Task: estimate the r²SCAN result for a Zn atom (bonded to 4 O; 2.79 Å from the defect) at interstitial H (charge +1; as a hydroxyl; nearest metals Zn at 2.4 Å, Zn at 2.5 Å, In at 2.7 Å, Ga at 2.7 Å and Zn at 2.8 Å) in a-InGaZnO$_4$ (cooling rate 3 K/ps) (remark: such values missed their lab check; a learned potential made the glass; includes a lasting rearrangement of the glass).
Answer: C_Q (e²qQ/h) of ⁶⁷Zn -14.7 MHz and η$_Q$ 0.58